Simulation summary

Task: estimate the CCSD(T)//ωB97X-D3(BJ) result for the gas-phase ion-pair formation e⁻ + TiI2 → TiI⁺ + I⁻ + e⁻ (remark: not checked against measurements).
Answer: E_th (thermochemical, 0 K) 7.52 eV

Q: What does B2GP-PLYP-D3(BJ)//ωB97X-D3(BJ) give for the gas-phase dissociative ionization e⁻ + Ta(tBu)Cl4 → Ta(tBu)Cl3⁺ (rearranged) + Cl + 2 e⁻ (remark: not checked against measurements)?
A: The E_th (thermochemical, 0 K) is 10.16 eV.

Task: estimate the r2SCAN-D4//ωB97X-D3(BJ) result for the gas-phase dissociative ionization e⁻ + HfH(NMe2) → Hf(NMe2)⁺ + H + 2 e⁻ (remark: not checked against measurements; the spin-orbit correction may lower a closed shell slightly too much).
Answer: E_th (thermochemical, 0 K) 8.84 eV

Task: estimate the PBE0-D3(BJ)//ωB97X-D3(BJ) result for the electron-impact fragmentation of ReH2 gas into the cation ReH⁺ and the atomic anion H⁻ (remark: not checked against measurements; a ground state's spin is unsure).
Answer: E_th (thermochemical, 0 K) 9.39 eV